DFT results

Within B3LYP-D4/C-PCM with no outer waters, [VCl₅(H₂O)](aq) (octahedral, singlet) is found to have a length of the shortest V–Cl bond of 2.153 angstrom, a length of the longest vanadium–chlorine bond of 2.246 angstrom and a r(V–O_water) of 2.215 angstrom.